HSE06 run on CdPb₃Se₄ in I4/mmm, no. 139 finished: computed direct band gap = 0.714 eV